Simulation summary

Formula; Case; Theory; Remark; Result
cleavage by aqueous HF of the Si–N bond of Si(NH2)2-NH in cyclic Si(NH2)2NH(SiH2NH)2, a cluster model for silicon nitride; plus 3 explicit H2O, etchant conc. 1 M, proceeding associatively; PBE0-D3(BJ)/SMD//B3LYP-D4; "this method missed its lab check; in ωB97M-V/SMD it lies below a neighboring minimum, so is no barrier from that side"; "Gibbs energy ΔG of transition state 2 (transfer of hydrogen) relative to the infinitely separated reactants at 25 °C 3.4 kJ mol⁻¹; ΔG_TS4 relative to the sum of the isolated reactants (Si-N scission, T = 25 °C) -6.9 kJ mol⁻¹"
Ru(0001) with adsorbed BH2; -; rev-vdW-DF2; -; "minimum adsorbate–surface B–Ru distance 2.08 Å; minimum adsorbate–surface H–Ru distance 1.85 Å; intra-adsorbate B–H bond length 1.31 Å"